Computed values

formula, system, functional, remark, ⁶⁹Ga isotropic hyperfine coupling [MHz], anisotropic part (A∥ − a_iso)/2 of the ⁶⁹Ga hyperfine interaction [MHz]
α-GaN, "lead-for-gallium substitution, charge 0, spin 1/2, about C3v symmetry, nucleus: Ga with 4 N at 1.93 to 1.96 Å, 5.26 Å from the atom with the most spin, mean of 3 alike", DD-PBE0 on HSE06 geometries, the isotropic part lacks core polarization, -14.4, 1.85